Computed values

formula  space group  case  method  net magnetic moment [μB/atom]
NaGdSSe  R3m  (11-20) surface, 4.1 Å film  DFT-PBEsol  1.75